FeInMgO4 (Imma) was studied in HSE06, where its largest unsigned sphere-projected magnetic moment among iron sites equals 3.90 Bohr magnetons and its largest unsigned sphere-projected magnetic moment among oxygen sites equals 0.15 Bohr magnetons.

Within HSE06, Ir2O6Sr (P-31m) is found to have a largest unsigned sphere-projected magnetic moment among iridium sites of 0.82 Bohr magnetons and a largest unsigned sphere-projected magnetic moment among oxygen sites of 0.26 Bohr magnetons.

CoITe (Pmmn) was studied in HSE06, where its largest unsigned sphere-projected magnetic moment among cobalt sites equals 0.88 Bohr magnetons.

Br6InRb2V (I4/m) was studied in HSE06, where its largest unsigned sphere-projected magnetic moment among vanadium sites equals 2.54 Bohr magnetons and its largest unsigned sphere-projected magnetic moment among indium sites equals 0.30 Bohr magnetons.

Within HSE06, Al6B3FFe3NaO30Si6 (R3m) is found to have a largest unsigned sphere-projected magnetic moment among iron sites of 3.94 Bohr magnetons and a largest unsigned sphere-projected magnetic moment among oxygen sites of 0.22 Bohr magnetons.

La3Mo2O10 (P1) was studied in HSE06, where its largest unsigned sphere-projected magnetic moment among molybdenum sites equals 0.46 Bohr magnetons.

Within HSE06, BiCrNiO5 (P-1) is found to have a largest unsigned sphere-projected magnetic moment among nickel sites of 1.71 Bohr magnetons and a largest unsigned sphere-projected magnetic moment among chromium sites of 0.76 Bohr magnetons.

CrF6W (R-3) was studied in HSE06, where its largest unsigned sphere-projected magnetic moment among chromium sites equals 2.38 Bohr magnetons and its largest unsigned sphere-projected magnetic moment among tungsten sites equals 1.50 Bohr magnetons.

Within HSE06, AuFeO6Sr2 (C2/m) is found to have a largest unsigned sphere-projected magnetic moment among iron sites of 3.89 Bohr magnetons.

MoNa3O8Sc3 (C2/m) was studied in HSE06, where its largest unsigned sphere-projected magnetic moment among molybdenum sites equals 1.08 Bohr magnetons.

Br6FeHf (C2/c) was studied in HSE06, where its largest unsigned sphere-projected magnetic moment among iron sites equals 3.64 Bohr magnetons.

Na4RuN3 (Cc) was studied in HSE06, where its largest unsigned sphere-projected magnetic moment among ruthenium sites equals 0.31 Bohr magnetons and its largest unsigned sphere-projected magnetic moment among nitrogen sites equals 0.29 Bohr magnetons.